DFT results

r²SCAN run on AgY6Si2S14 (P1) finished: average electron effective mass = 13.00 m₀
r2SCAN+rVV10 run on C12H14O6 (P21/c) finished: average electron effective mass = 2.80 m₀
r2SCAN+rVV10 run on NdSe2 (P21/c) finished: average electron effective mass = 0.37 m₀
r2SCAN+U run on MoNa2RbF6 (Pnnm) finished: average electron effective mass = 0.61 m₀
r2SCAN+rVV10 run on RbCs2BAs2 (C2/c) finished: average electron effective mass = 0.61 m₀
r2SCAN+rVV10 run on BaLaCuS3 (Pnma) finished: average electron effective mass = 0.67 m₀
r2SCAN+rVV10 run on C15H14Cl2 (P-1) finished: average electron effective mass = 3.00 m₀
r2SCAN+rVV10 run on CdPF6Cl (P1) finished: average electron effective mass = 0.55 m₀
r²SCAN run on CsHS2O7 (P-1) finished: average electron effective mass = 0.60 m₀
r²SCAN run on TlY(CO3)2 (C2/c) finished: average electron effective mass = 1.80 m₀
r²SCAN run on ZrYO3 (C2) finished: average electron effective mass = 2.80 m₀
r²SCAN run on CsC2N5 (C2/c) finished: average electron effective mass = 5.30 m₀
r2SCAN+rVV10 run on SnIn2ZnAs4 (I-42m) finished: average electron effective mass = 0.03 m₀
r2SCAN+rVV10 run on Pb2Sb2S5 (Pnma) finished: average electron effective mass = 0.46 m₀
r2SCAN+rVV10 run on C10H10AgBF4N4S (P21212) finished: average electron effective mass = 6.20 m₀
r2SCAN+rVV10 run on TiPbO3 (C2/m) finished: average electron effective mass = 0.66 m₀
r2SCAN+rVV10 run on Cs4US8C8N8 (P4/n) finished: average electron effective mass = 22.00 m₀
r²SCAN run on ScMnLa2S6 (P21/c) finished: average electron effective mass = 0.87 m₀
r2SCAN+rVV10 run on RhAgK2Cl6 (P-3m1) finished: average electron effective mass = 1.40 m₀
r2SCAN+rVV10 run on RbSi3As3 (Pbam) finished: average electron effective mass = 0.38 m₀
r²SCAN run on MgBiO3 (R-3) finished: average electron effective mass = 0.72 m₀
r2SCAN+rVV10 run on Zn2CdSe3 (Cc) finished: average electron effective mass = 0.12 m₀
r²SCAN run on KB3H8 (Cmcm) finished: average electron effective mass = 1.20 m₀
r2SCAN+rVV10 run on Bi2MnTe4 (R-3m) finished: average electron effective mass = 0.40 m₀